DFT results

| crystal | symmetry | method | remark | mixing enthalpy with respect to Pm-3m Ti3AlC and Pm-3m La3AlC [meV atom⁻¹] |
|---|---|---|---|---|
| LaTi2AlC | P4/mmm | PET-MAD-S 1.6 (machine-learned potential) | doubtful: the cell and its end members may not have kept one structure | 355.8 |